formula & symmetry & case & functional & remark & density of states within about 0.4 eV of the Fermi level [states/eV per atom] \\
\hline
NiSbS & P213 & Pb substituting for Sb, 12.5% Pb & r²SCAN & - & 0.454 \\
WGeSi & I4mm, No. 107 & Sn replacing Ge (Sn_Ge), 1 out of 9 & GGA-PBE & - & 0.201 \\
Ti3WSi8 & C2, No. 5 & neutral W-on-Ti antisite defect (W_Ti) (site 2 of 2), periodic cell with 36 atoms & r²SCAN+D3(BJ) & - & 0.378 \\
Ti8C5 & R-3m, No. 166 & neutral Ti monovacancy (V_Ti) (4-fold site), periodic cell with 26 atoms & GGA-PBEsol & - & 0.603 \\
TaWS2Se2 & P3m1, No. 156 & neutral S interstitial (S_i), periodic cell with 24 atoms & r²SCAN+rVV10 & - & 0.279 \\
Zr3Ti4N7 & C2/m & neutral N vacancy (site 4 of 4), 42-atom cell & r²SCAN & - & 0.411 \\
Pt2Si3 & P6_3/mmc, No. 194 & Zn replacing Pt (Zn_Pt), 1 out of 12 & r²SCAN & - & 0.259 \\
NbMoS4 & C2/m & - & vdW-DF-C09 & doubtful & 0.456 \\